Computed values

1. Ca3BaO4 in P4/mmm: r²SCAN minimum optical phonon frequency ω_min at the Γ point (imaginary modes negative) -203.6 cm⁻¹